DFT results

Al2CuSe4 (space group R-3m)
functional: r²SCAN+rVV10
remark: doubtful
density of states within about 0.2 eV of the Fermi level: 0.333 states/eV per atom

Te4Ti3 (space group C2/m), under 4.5 GPa
functional: DFT (LDA)
density of states within about 0.2 eV of the Fermi level: 0.822 states/eV per atom

CoPd2Si4Ti2 (space group P-3m1), +1.6% [11-20] uniaxial strain
functional: r²SCAN+rVV10
density of states within about 0.2 eV of the Fermi level: 0.592 states/eV per atom
energy relative to the unstrained cell: 1.720 meV/atom
uniaxial stress, positive in tension: 2.159 GPa

La2TiScSe6 (space group Fm-3m), at 1 GPa
functional: DFT (PBEsol)
density of states within about 0.2 eV of the Fermi level: 0.431 states/eV per atom

Al5Fe3 (space group P4/mmm)
functional: DFT (PBEsol)
remark: doubtful: the average over energy may be far from the value at the Fermi level itself, and can even change the other way
density of states within about 0.2 eV of the Fermi level: 0.672 states/eV per atom

C3OV6 (space group R3)
functional: SCAN
density of states within about 0.2 eV of the Fermi level: 0.482 states/eV per atom

Co3Ni2Pt (space group P2/m)
functional: DFT (r2SCAN)
density of states within about 0.2 eV of the Fermi level: 0.734 states/eV per atom
spin polarisation near the Fermi level: -61.02 %
shear modulus (Hill average): 88.76 GPa
Young's modulus (Hill average): 234.9 GPa
largest spin moment on one atom: 2.058 μB
Poisson's ratio (Hill average): 0.323

Ni3Rh2 (space group I4/mmm)
functional: vdW-DF-cx
density of states within about 0.2 eV of the Fermi level: 1.933 states/eV per atom
spin polarisation near the Fermi level: -12.58 %
largest spin moment on one atom: 0.371 μB

Ge2HfNi2 (space group I4/mmm)
functional: MS2
density of states within about 0.2 eV of the Fermi level: 0.530 states/eV per atom

Ag9Li (space group Pmmm)
functional: r²SCAN+SOC
remark: doubtful: the k-mesh, or the interpolation on it, may be too coarse
density of states within about 0.2 eV of the Fermi level: 0.266 states/eV per atom

ZrAl2N (space group Cmmm), on the lattice of ZrTi2N
functional: MS-B86bl
density of states within about 0.2 eV of the Fermi level: 0.530 states/eV per atom
mean Fermi velocity: 4.823 10⁵ m/s

Au3Zr (space group Pmmn), under biaxial strain of +3% in the (010) plane
functional: DFT (r2SCAN)
density of states within about 0.2 eV of the Fermi level: 0.514 states/eV per atom
energy relative to the unstrained cell: 19.63 meV/atom
mean in-plane stress, positive in tension: 5.653 GPa

Pt2Pd5 (space group C2/m), +2% biaxial strain in the (001) plane
functional: r²SCAN-L
density of states within about 0.2 eV of the Fermi level: 1.970 states/eV per atom

Co6MoPt (space group P4/mmm)
functional: DFT (PBEsol)
density of states within about 0.2 eV of the Fermi level: 1.123 states/eV per atom
spin polarisation near the Fermi level: -40.89 %
largest spin moment on one atom: 1.385 μB

Zr3Ru2Fe (space group P4/mmm), at 12 GPa
functional: DFT (PBEsol)
density of states within about 0.2 eV of the Fermi level: 0.378 states/eV per atom
spin polarisation near the Fermi level: 18.68 %
largest spin moment on one atom: 0.451 μB

Bi2CoIn2Ni (space group R3m)
functional: DFT (r2SCAN)
density of states within about 0.2 eV of the Fermi level: 0.440 states/eV per atom